First-principles data

a-HfO2 with OH at 6.7 per nm², then chlorine-substituted (Cl for OH, 3.3 per nm²), recoil ejection of Hf from the surface, kick along the outward normal to the Hf atom, which has 5 Hf-O and 2 Hf-Cl bonds to the surface and lies 3.39 Å below the highest atom, 1.19 nm² cell at 0 K, one trajectory after a recoil of 15.57 eV, the departing fragment being the kicked atoms with any ligands that hung on them, less any that have broken away
functional: r²SCAN molecular dynamics
remark: may be off, as the trajectory didn't conserve energy well; a learned potential made the glass
height of the departing fragment above its starting position at 494.31 fs: 6.50 Å
height of the departing fragment above its starting position at 556.88 fs: 7.01 Å